Compound, System, Functional, Remark, Result
gas-phase reaction Lu(NEtMe)3 → Lu(NEtMe)2 + NEtMe, -, a collision-limit estimate on CCSD(T)//PBE0-D3(BJ), not checked against measurements, "upper-bound log10 k(p→∞) at 200 °C, with k in s⁻¹ -18.0; upper-bound log10 k(p→∞) at 300 °C, with k in s⁻¹ -11.2; upper-bound log10 k(p→∞) at 400 °C, with k in s⁻¹ -6.4"
gas-phase reaction W((CH3)3CN)2(N(CH3)2)2 → W((CH3)3CN)2(N(CH3)2) + N(CH3)2, -, PBE0-D3(BJ), not checked against measurements, reaction enthalpy ΔrH at T = 298 K 344.2 kJ/mol; reaction entropy at 298 K and 1 bar 202 J/(mol K)
"polar orthorhombic (Pca21) Hf0.5Zr0.5O2 with Al on 12.5% of the cation sites, Ce on 6.25% of the cation sites and compensating vacancies on 3.12% of the O sites", "stress-free, one quasi-random Hf13Zr13Al4Ce2O62 cell, uniform polarization reversal with oxygen crossing the cation planes, through Pbcm", r2SCAN+rVV10, not checked against measurements, "transition-state energy for polarization switching, relative to the initial polar state 159.2 meV per formula unit; end-point energy difference of the switching path (final minus initial) at fixed dopant arrangement -0.6 meV per formula unit; Psp (half the switching charge along c) 83.9 μC cm⁻²"
two-atom system of uncharged P and Br in free space, "most stable electronic state found, E = 0 for the dissociated atoms", scalar-relativistic r2SCAN, not checked against measurements, interaction energy at a separation of 0.5 Å 1068.3 eV; interaction energy at a separation of 0.6 Å 598.1 eV; interaction energy at a separation of 0.7 Å 353.9 eV; interaction energy at a separation of 0.8 Å 224.0 eV; interaction energy at a separation of 0.9 Å 148.2 eV; interaction energy at a separation of 1 Å 99.53 eV
gas-phase reaction e + GeH(NH₂) → NH₂⁺ + GeH + 2e, -, ωB97M-V//ωB97X-D3(BJ), not checked against measurements, minimum energy thermochemically required for the reaction at 0 K 14.85 eV
(101) face of alpha-cristobalite SiO₂ carrying 4.9 hydroxyls per square nanometre as single silanols, "C atom (in C6H19BHfN3O2; bonded to 3 H and N; one of 6 alike) of the adsorbed product of the step B-O-H* + Hf(NMe2)4 → B-O-Hf(NMe2)3* + HNMe2 (earlier: BCl3 binds at O-H and loses Cl as HCl, then H2O replaces the grafted group's Cl with OH, releasing HCl (twice)), adsorption density 0.61 nm⁻²", r2SCAN on r2SCAN+rVV10 geometries, the product may have lower forms, "initial-state Bader charge of C (no core hole) 0.39 e; final-state Bader charge of C, including the core-hole charge -0.72 e; adsorbate Bader electron gain in the core-hole state (overstates charge transfer) 0.08; initial-state ΔBE(C 1s) range across like atoms (max − min) 0.38 eV"
rock-salt MgO supercell with 1 of its 16 Mg atoms replaced by Be, "(001) film clamped to the lattice of NbN, space group Cm, pseudocubic axes a ≤ b", PBEsol on r2SCAN+rVV10 geometries, not checked against measurements, average a-axis dynamical effective charge of oxygen -2.00 e; mean Born charge of oxygen in the b direction -2.00 e; average dynamical effective charge of oxygen in the c direction -1.95 e
"oxygen vacancy in amorphous mixed In–Zn oxide, metal ratio In:Zn = 2:1", "structure 2, 168 atoms per cell, EF = EC, μ = ½E(O₂)", r2SCAN, a learned potential made the glass; not checked against measurements; the highest saddle's energy is only estimated, "combined formation (lowest) and long-range migration energy, E_f + Eb, in the +2 charge state 2.14 eV"
two-atom system of uncharged Zn and Cs in free space, "most stable electronic state found, E = 0 for the dissociated atoms", scalar-relativistic Hartree-Fock, not checked against measurements, interaction energy at a separation of 3.5 Å 0.318 eV; interaction energy at a separation of 3.75 Å 0.190 eV
hydrogen-passivated Si₀.₅Ge₀.₅(100)-2×1 surface (one H on each dimer atom), "O atom (bonded to 2 O) of intact adsorbed O3, adsorption density 0.82 nm⁻²", PBEsol ΔSCF on r2SCAN+rVV10 geometries, "one random arrangement of the alloy; at best metastable, as a reacted form is lower; a bond of the surface opens; less sure, as electrons probably drifted into a level that the hole pulls down", O 1s XPS binding energy referred to the vacuum level of the surface before adsorption and calibrated to a single measured peak 538.13 eV
dissociative attachment process e + HOCO → O⁻ + C(OH) in the gas phase, parent molecule: hydroxyformyl radical, PBE0-D3(BJ)//ωB97X-D3(BJ), not checked against measurements, minimum energy thermochemically required for the reaction at 0 K 5.31 eV
amorphous Si₃N₄ with surface densities of 4.3 NH₂ and 4.3 NH per nm², "tris(tert-butoxy)(hydroxy)silane adsorbed, cell footprint 1.16 nm²", r2SCAN+rVV10, crowded by its periodic images; one patch of a glass that a learned potential made; the slab has a lower form, minimum H(molecule)–N(surface) distance 1.81 Å; minimum O(molecule)–H(surface) distance 2.13 Å; maximum relative elongation of the molecule's O–H bonds on adsorption 4 %; net Bader charge on the adsorbed molecule -0.05 e